Simulation summary

Compound; Symmetry; Functional; Remark; Alloy formation enthalpy from the Immm parent compounds Lu2S2Te and Y2S2Te [meV/atom]
YLuS2Te; No. 5; B3LYP; doubtful: it includes the strain energy of another functional's geometry; 0.887